Simulation summary

4H-SiC, vacancy-H pair (V<sub>C</sub>–H<sub>i</sub>), in its lowest form at each charge by HSE06 (remark: it may have changed its form; not checked against measurements) → defect level E(+3/+1) − E<sub>v</sub>, (001) biaxial strain of -2% 0.525 eV, defect level E(+3/+1) − E<sub>v</sub>, (001) biaxial strain of +2% 0.799 eV